Simulation summary

formula, space group, case, method, density of states within about 0.2 eV of the Fermi energy [states/eV per atom]
HfW3C2As2, P3m1, in the HfTa3C2As2 lattice, HSE06, 0.393